First-principles data

At the GGA-PBEsol level, orthorhombic BaPb2Zr3O9 in Amm2 (uniaxial strain ∥ [100]: +2%) shows a cell length a of 12.69 Å, a lattice constant b of 5.853 Å, a unit cell dimension c of 5.941 Å, a crystal density of 7.294 g cm⁻³, an average nearest-neighbor distance ⟨dNN⟩ of 2.148 Å and a smallest first-neighbour distance of lead of 2.354 Å.

At the GGA-PBEsol level, orthorhombic In2GaAs3 in Imm2 shows a compression modulus of 59 GPa.